According to LAK with a full core hole on r2SCAN geometries, an O atom (neighbours Ga at 1.81 Å (which has 4 O), Zn at 1.92 Å (4 O), Zn at 1.94 Å (4 O)) in gallium zinc oxide (amorphous, 1 Ga per 2 Zn) (quenched structure 1, no defects, broadening of 1 eV, energy axis shifted so the ZnO peak matches experiment) (remark: not checked against measurements; a learned potential made the glass) has a peak absorption cross section at the oxygen K edge (1st peak out of 4) of 0.88 Mb, a cross section at the 2nd of 4 maxima in the O K-edge NEXAFS of 0.86 Mb, a peak absorption cross section σ$_{peak}$ at the oxygen K edge (3rd peak out of 4) of 0.83 Mb and a σ$_{peak}$ (O K-edge, peak 4 of 4) of 0.60 Mb.
At the LAK on r2SCAN geometries level, an In atom (neighbours O at 1.98, 2.03, 2.09 and 2.12 Å; nearest metal In at 3.22 Å; 5.45 Å from the defect) at an O vacancy (charge +1; the missing O was bonded to 2 In and 1 Zn; nearest metals In at 2.1 Å, Zn at 2.4 Å, Zn at 2.8 Å, Zn at 3.7 Å and Ga at 4.0 Å) in low-density amorphous InGaZnO$_4$ (4.75 g/cm³) (remark: not checked against measurements; a learned potential made the glass; the isotropic part lacks core polarization; this form is never the stable one in HSE06) shows an isotropic hyperfine constant A$_{iso}$ of ¹¹⁵In of 12.9 MHz, a principal ¹¹⁵In hyperfine coupling constant of least magnitude of 10.4 MHz, a principal value of A(¹¹⁵In) with the second-largest magnitude of 11.4 MHz and a strongest principal hyperfine coupling to the indium-115 nucleus of 16.9 MHz.
At the r²SCAN level, In on Hf's site near the interface of amorphous HfO2 on amorphous In2O3 (0.4 Å into the amorphous HfO2 from interface 1, at a site bonded to 6 O) (remark: one site in one model; a metastable level in HSE06; not converged with the cell's size; the same calculation in HSE06 missed its lab check) shows a (0/-1) charge transition level above the VBM of amorphous In$_2$O$_3$ of 0.54 eV.
At the r2SCAN+rVV10//rev-vdW-DF2 level, Al(CH$_3$CH(CH$_2$)CH$_3$)2I on Al-terminated D0_23 ZrAl$_3$(110) (remark: the same calculation in rev-vdW-DF2 missed its lab check; some starts fell apart, so it may be short-lived) shows a binding energy to the surface (negative if bound) of -1.76 eV and a reaction energy to form it from solid aluminum and gaseous CH$_4$, HI and H$_2$ of 2.95 eV.
At the r²SCAN level, the NbOI$_2$-type monolayer NbOClI oriented with Cl above and I below (zero polar displacement, variable-cell relaxed) (remark: not checked against measurements) shows an energy difference ΔE (this structure minus the polar one) of 19.96 meV per 8-atom cell.
At the r2SCAN+rVV10 level, the reaction W-O + NH3 → W-NH2 + H-O of one molecule with one W-O bond in amorphous WO3 (at one 1.7 Å bond picked as typical, with the attacked W bonded to 5 O, and the leaving O to 1 W) (remark: barely checked against measurements; a learned potential made the glass; its cells are open ones, with large voids; probably about 0.2 eV too low, to judge by coupled cluster on molecules; the search is unsure in glasses with a metal; the attacked bond doesn't fully break) shows an energy of the activated complex relative to the free gas and the bare glass of 0.62 eV and a ΔE‡ relative to the molecule's lowest minimum beside the bond of 1.91 eV.
At the rev-vdW-DF2 level, C–F bond scission of adsorbed CF to C* and F* on Rh(100) (remark: not checked against measurements) shows an energy of reaction with all species adsorbed separately of -0.42 eV.
According to RPBE//r2SCAN+rVV10, the reaction Zr* + 4 F* + 2 C2H6(g) → Zr vacancy + ZrF2(C2H5)2(g) + 2 HF(g) at a top Zr atom (originally bonded to 6 F; already out on the surface, 6.4 Å from its lattice site) on surface-fluorinated monoclinic ZrO$_2$($\bar{1}$11) (F coverage: 18.0 atoms/nm²) (1.33 nm² supercell with the surface rebuilt) (remark: r2SCAN+rVV10 missed its lab check on which materials etch; the surface has many rebuilt forms, and lower ones may exist; the surface is metastable, as it has a lower form) has a net reaction energy per atom removed of 5.99 eV.
At the r²SCAN level, Cd migration by the interstitial mechanism in TaC (Fm-3m) shows a Bader charge of Cd in the lowest-energy configuration of -0.39 e, a μ(Cd) in the lowest-energy state of 0 μ_B, a relaxation volume in the lowest-energy state of 26.3 Å^3, a shortest Cd-C distance in the lowest-energy state of 2.09 Å and a shortest Cd-Ta distance in the lowest-energy state of 2.52 Å.
According to r2SCAN-D4/SMD//B3LYP-D4 with 12 explicit outer waters, the aqueous half-reaction [TeOF2(OH)3]⁻ + 2 H⁺ + 2 e⁻ ⇌ [TeF2(OH)3]⁻ + H2O (remark: the method's mean absolute error on like measurements is 0.30 V) has an E° vs SHE of 1.01 V.
At the r2SCAN+rVV10 level, the reaction Si-O + H2 → Si-H + H-O of one molecule with one Si-O bond in BSG oxide with a 4:15 B-to-Si atomic ratio (simulation cell Si$_{30}$B$_8$O$_{72}$) (at one 1.63 Å bond picked for a low transition state and for a low product, with the attacked Si bonded to 4 O, and the leaving O to 1 B and 1 Si at an angle of 137° to the bond, at the transition state) (remark: the glass is a bond-switching model) shows an imag. freq. (rest of host fixed) of 1101 cm-1, a Si(attacked)–O(leaving) distance of 1.90 Å, a Si–H distance (attacked atom to the molecule's attacking atom) of 1.70 Å, a d(H_attacking–H_transferred) of 0.99 Å and a r(leaving O···transferred H) of 1.25 Å.
According to HSE06, Ag on Si's site in α-quartz SiO2 (P3221) (net spin 1 μB at charge -2 and 0 μB at charge -3, in a metastable form at charge -3) (remark: an unsure charge correction) has a (2-/3-) thermodynamic transition level above the valence band edge of 6.22 eV and a (2-/3-) thermodynamic transition level below the conduction band edge of 1.60 eV.
According to optB88-vdW//rev-vdW-DF2, CH$_3$OH(ads) → CH$_3$(ads) + OH(ads) on Mo(321) at an acac precoverage of 1.8 nm⁻² (1.67 nm² cell, acac: acetylacetonate) (remark: the same calculation in rev-vdW-DF2 missed its lab check on clean surfaces' barriers; the layer has a lower arrangement that the search missed; the program warned about an electronic state; the clean surface's cell may differ in width) has a transition-state destabilisation relative to the clean surface, both energies referenced to the gas (positive = less stable) of -0.01 eV.
At the ωB97M-V/SMD//B3LYP-D4 level, aqueous-phase Si–N bond scission by F⁻/NH4⁺ in the SiN_x model cluster Si(OH)3-NHSi(OH)3 (3 further explicit waters, etchant at 1 mol/L, its parts already together, associative path) (remark: this method missed its lab check; ωB97M-V's Si-N barriers are far below those from measured etch rates) shows a ΔE‡_elec(gas) contribution to ΔG‡ (25 °C) of 6.0 kJ/mol, a continuum solvation component of the Gibbs free energy barrier at 25 °C of 30.7 kJ/mol, a zero-point energy contribution to the Gibbs free energy of activation at 25 °C of -5.6 kJ/mol, a thermal enthalpy contribution to the Gibbs free energy of activation at 25 °C of -4.2 kJ/mol and a contribution of the entropy of activation to ΔG‡ at 25 °C (−TΔS‡) of 8.9 kJ/mol.
At the ωB97M-V/SMD//B3LYP-D4 level, the second transition state (TS2) of Ti–N bond cleavage by HCl in water, TiF$_3$–NHTi(OH)$_3$ cluster model of the oxidised titanium nitride surface (3 further explicit waters, etchant at 1 mol/L, its parts already together, a path on which the metal first binds the new group; at this point: Ti-N breaks) shows a Wiberg bond index of the Ti–N bond to the leaving group of 0.05, an intrinsic atomic orbital partial charge on the central titanium atom of 1.50 e and an intrinsic atomic orbital (IAO) charge of the departing nitrogen of -0.86 e.
At the PW6B95-D3(BJ)//ωB97X-D3(BJ) level, an intermediate of the gas-phase ligand exchange Pt(CH3)2(cod) + GeH4 → PtH(CH3)(cod) + GeH3CH3 (singlet, whose only reacting bonds are the old Pt-C and the new Pt-H; cod: 1,5-cyclooctadiene) (remark: not checked against measurements) shows a ΔH(298 K) relative to separated reactants of 20.7 kJ/mol.
According to r2SCAN+rVV10, a B atom (in BCl2; bonded to 2 Cl, and to 3 Co of the surface) of the adsorbed product of the step BCl3 → BCl2* + Cl* on clean (0001) surface of cobalt (coverage 1.19 × 10¹⁴ cm⁻²) (remark: the product may have lower forms) has a B–Cl bond length of 1.83 Å, a shortest B–Co_surf bond distance of 2.07 Å, a maximum bond length r$_{max}$(B–Co_surf) of 2.09 Å and a vertical offset Δz from the highest non-H atom of the pre-adsorption surface of 1.6 Å.
At the r²SCAN level, diffusion of the interstitial B along the coincidence interface of tetragonal MoSi2(110) with N-terminated TiN(111) (matched at 4:9 surface cells, rotated by 0.1°, TiN strained by 0.9% and 0.6%) (remark: this method missed its lab check; an idealized interface; some host atoms leave their sites in the lowest form) shows a defect segregation energy with respect to bulk MoSi$_2$ (negative = bound) of -2.60 eV.
At the r²SCAN level, an O atom (bonded to 3 In and 1 Ga; 3.29 Å from the defect) at interstitial H (charge +1; as a hydroxyl; nearest metals Ga at 2.6 Å, In at 2.6 Å, In at 2.8 Å, In at 3.0 Å and In at 3.3 Å) in a-InGaZnO (In:Ga:Zn = 4:1:1) (remark: such values missed their lab check; a learned potential made the glass; the structure isn't a minimum in HSE06; includes a lasting rearrangement of the glass) shows a NQCC C_Q for ¹⁷O of -2.48 MHz and an electric-field-gradient (EFG) asymmetry η of 0.53.
At the r2SCAN on HSE06 geometries level, the Si-N pair ($\mathrm{Si_{Y}}$–$\mathrm{N_{O}}$) in cubic Y$_2$O$_3$ (Ia$\bar{3}$, no. 206) (charge +3, spin 1/2, on the Y site with 6 O at a mean 2.28 Å, about C1 symmetry, nucleus: Si with 3 O at 1.64 to 1.66 Å and 1 N at 1.81 Å, part of the defect, 1.81 Å from the atom with the most spin) shows a spin-up minus spin-down electron count in the atom's Voronoi cell of -0.001 electrons.
At the ωB97M-V//r2SCAN+rVV10 level, SiHMe3 adsorbed on bare monoclinic HfO2(001) (coverage 0.95 per nm², reacted: split into SiC3H9 (on Hf and O) and H (on Hf), 1 Si-H bond opened) (remark: not checked against measurements; the surface is metastable, as it has a lower form; other products may be lower) shows a reactive adsorption energy relative to the gas-phase molecule (negative = exothermic) of -2.40 eV.
According to rev-vdW-DF2, TiN(100) with O in subsurface interstitial sites (4 O* per cell, areal density 5.6 nm⁻², weakest-binding one moved to its minimum-energy site 2.15–4.3 Å under the surface, other O* staying adsorbed) (remark: metastable, as a structure with a displaced host atom lies over 1 eV lower) has an O local vibrational mode (LVM) frequency, lowest of three, host frozen of 622 cm-1, an intermediate frequency among the three frozen-host vibrational modes of the oxygen atom of 637 cm-1 and an O vib. freq. (fixed host, max. of 3 modes) of 683 cm-1.
According to r2SCAN with a full core hole, an O atom (neighbours Ga at 1.83 Å (which has 4 O), Ga at 1.84 Å (4 O), Zn at 2.00 Å (4 O)) in amorphous Ga-Zn oxide (Ga:Zn = 5:1) (defect-free, quenched sample 5, 1 eV broadening, energy scale calibrated to ZnO's measured peak) (remark: not checked against measurements; a learned potential made the glass) has a peak absorption cross section at the oxygen K edge (1st peak out of 2) of 1.18 Mb and a cross section at the 2nd of 2 maxima in the O K-edge NEXAFS of 1.01 Mb.
According to r²SCAN, an O atom (bonded to 2 Ga and 1 Zn at 1.83 to 2.03 Å) in a-InGaZnO (In:Ga:Zn = 1:4:1) (pristine, quenched model 7) (remark: such values missed their lab check; a learned potential made the glass) has a NQCC C_Q for ¹⁷O of 5.01 MHz and an electric-field-gradient (EFG) asymmetry η of 0.30.
According to PBEsol, non-crystalline Ti$_{54}$W$_{36}$N$_{10}$ (formed by rapid cooling of the melt) (remark: a learned potential made the glass) has a separation of the closest pair of N atoms of 2.49 Å, a minimum N–W interatomic distance of 2.03 Å, a minimum N–Ti interatomic distance of 1.94 Å, a separation of the closest pair of W atoms of 2.47 Å, a minimum W–Ti interatomic distance of 2.41 Å and a separation of the closest pair of Ti atoms of 2.34 Å.
At the PBEsol on r2SCAN geometries level, V on Si's site in CoSi2 (Fm-3m) (remark: not checked against measurements) shows a solution energy of V relative to bulk V and bulk Si of 0.32 eV.
According to DD-RSH-CAM, Er at the Nb position ($\mathrm{Er_{Nb}}$) in zeta-Nb$_2$O$_5$ has a distance between Er and its nearest neighbor O in the 0 charge state of 2.15 Å, an off-center distance of the Er dopant, charge state 0 of 0.07 Å, a distance between Er and its nearest neighbor O in the -2 charge state of 2.10 Å and an off-center distance of the Er dopant, charge state -2 of 0.09 Å.
At the B3LYP-D4/C-PCM with no outer waters level, aqueous-phase [Ta(C$_3$H$_4$O$_3$)(OH)$_4$]− (distorted octahedral, singlet, ligand bound by 1 alcohol O and 1 carboxyl O; ligand, in any protonation state: L-lactate) shows a distance from the most positive H to its bonded O atom of 0.967 Å, an E$_{ZPE}$ of 323.6 kJ/mol and a tantalum coordination number (CN) of 6.
According to DD-PBE0, oxygen vacancy (V_O) in amorphous indium aluminum zinc oxide with In:Al:Zn = 3:1:2 (mean over sites, E$_F$ = E$_c$, versus ½O$_2$) (remark: a learned potential made the glass; not checked against measurements; some of its traps are shallow in r2SCAN, and may ionise in a larger cell) has a formation energy at charge 0 of 3.64 eV.
At the r²SCAN level, Cl in the Cu (fcc) Σ27 (115)[1$\bar{1}$0] symmetric tilt grain boundary (with 1.0 solute atoms per square nanometre) (remark: this method missed its lab check; may depend on the cell's size) shows an impurity segregation energy at its preferred segregation site, relative to its preferred site in bulk copper (negative if bound) of -0.53 eV.
At the r2SCAN+rVV10 level, initially adsorbate-free monoclinic ZrO$_2$(001) (restructured, HBr uptake of 5.6 molecules nm⁻²) (1.07 nm² slab cell) (remark: a rebuilt layer, which a real surface needn't reach) shows a mean Bader charge before modification of surface O bonded to 1 H of the added atoms of -1.24 e, a mean Bader charge of surface O bonded to 1 added H, after modification of -1.31 e, an average backbond length to Zr before the modification for surface O bound to 1 of the added H (intact backbonds only) of 1.968 Å and an avg. O-Zr back bond length, modified surface, intact bonds, surface O with 1 added H of 2.107 Å.
At the transition-state theory with Eckart tunneling on ωB97M-V//ωB97X-D3(BJ) level, the vapor-phase ligand metathesis of TaHI$_4$ with AlH$_3$ giving TaH$_2$I$_3$ and AlH$_2$I (remark: not checked against measurements; in ωB97M-V at 300 °C it's limited by collisions, so only an upper bound; overstated, as the saddle lies below the reactants) shows a log10 k$_{HPL}$ at 100 °C (k in cm³/molecule/s) of -9.4, a log10 k$_{HPL}$ at 200 °C (k in cm³/molecule/s) of -9.3, a log10 k$_{HPL}$ at 300 °C (k in cm³/molecule/s) of -9.3 and a log10 k$_{HPL}$ at 400 °C (k in cm³/molecule/s) of -9.3.